r2SCAN meta-GGA predicts that a Zn atom (bonded to 4 O; 3.26 Å from the defect) at an O vacancy holding one H (charge -1; as H on metal; the missing O was bonded to 2 In and 2 Zn; nearest metals In at 1.4 Å, In at 2.3 Å, Zn at 2.4 Å, Zn at 3.1 Å and Zn at 3.1 Å) in amorphous In-Ga-Zn-O (In:Ga:Zn = 2:1:3) (remark: such values missed their lab check; a learned potential made the glass; it may ionize in a larger cell; metals trap two of the electrons, and in HSE06 such forms are almost never as stable as charge +1) has a quadrupole coupling C_Q of ⁶⁷Zn of 31.4 MHz and a field-gradient asymmetry η of 0.18.
r2SCAN on r2SCAN+rVV10 geometries predicts that Y replacing Zn at the 180° (21-30) DW in wurtzite-phase ZnO (an IDB* with a kink every 2½ cells, whose step moves those kinks, charge +1, one defect per 89 Å² of wall) (remark: not checked against measurements; uncorrected for its images' field, which can attract the wall) has a barrier for the wall to step through the defect (easier direction) of 0.213 eV, a barrier for the wall to step through the defect (harder direction) of 0.217 eV, a highest overall climb for the wall to pass the defect (easier direction) of 0.621 eV and a highest overall climb for the wall to pass the defect (harder direction) of 0.621 eV.